Compound; Symmetry; Method; DOS within ~0.2 eV of EF [states/eV per atom]; avg. Fermi velocity vF [10⁵ m/s]
hcp Zn; P63/mmc; PBE; 0.203; 13.53
AgCdSb; F-43m; MS2; 0.295; 9.170